Calculated properties

| crystal | space group | system | theory | mean nearest-neighbour distance [Å] | z_max − z_min of the slab's atomic positions [Å] | minimum interatomic distance [Å] |
|---|---|---|---|---|---|---|
| AgMg(10-10) slab | R-3m, rhombohedral | 5.2 Å film | DFT (LDA) | 2.654 | 3.430 | 2.597 |